formula & symmetry & case & functional & lowest optical phonon at the zone centre (negative if imaginary) [cm⁻¹] \\
\hline
Cd$_5$STe$_4$ & R3m & [1-100] axis strained by +1.6%, remaining dimensions unchanged & Stillinger-Weber (force field) & 31.67 \\